Within r2SCAN+rVV10, cubic AlAs (100) on tetragonal Cu2CdGeSe4 (001) is found to have a work of separation W_sep of 1.40 J/m^2, a shortest nearest-neighbour distance across the interface of 2.35 Å and an interface dipole of 1.21 eV.
Ba2InSbO6 (Fm-3m) was studied in DFT-r2SCAN, where its V/N equals 14.2 Å3/atom.
Within r2SCAN+rVV10, face-centered cubic Au (111) on monoclinic CaGa4O7 (110) is found to have a shortest nearest-neighbour distance across the interface of 2.21 Å and an interface dipole of -0.0219 eV.
tetragonal ZnGeP2 (100) on a cubic BeSe (110) substrate was studied in r2SCAN+rVV10 with HSE06 band edges, where its VBO (ZnGeP2 relative to BeSe) equals 0.672 eV and its CBO (ZnGeP2 relative to BeSe) equals -0.796 eV.
Within r2SCAN+rVV10, rhombohedral MoB2 (10-14) on hexagonal WC (10-11) is found to have a work of separation W_sep of 4.92 J/m^2, a shortest nearest-neighbour distance across the interface of 2.18 Å and a contact potential Vc of 0.703 eV.
Within r2SCAN+rVV10, the 1L SnS2/TaC (100) interface (remark: the sheet didn't stay whole) is found to have a work per unit area to rigidly separate the interface of 1.53 J/m^2, an interlayer spacing at the contact of 2.60 Å, a WF of the contact of 3.70 eV and a shift of the vacuum level caused by the 2D overlayer of 1.27 eV.
Cm ScAl3N4(010) [wurtzite (11-20)] on Pnma GeS(001) was studied in r2SCAN+rVV10, where its work of separation W_sep equals 0.806 J/m^2, its shortest nearest-neighbour distance across the interface equals 1.93 Å and its interface dipole equals -0.737 eV.
P-3m1 SrZn2P2(0001) on Pnma MoO3(100) was studied in r2SCAN+rVV10 with HSE06 band edges, where its VBO (SrZn2P2 relative to MoO3) equals 2.84 eV and its CBO (SrZn2P2 relative to MoO3) equals 1.08 eV.